HSE06 gives SnPt2Rh [P4/mmm] (+2.4% axial strain in the [110] direction) a N(E) within ~0.2 eV of E_F of 0.492 states/eV per atom, an average Fermi velocity of 3.476 10⁵ m/s, a strain energy per atom of 6.467 meV per atom and a stress along the uniaxial loading direction (positive for tension) of 5.362 GPa.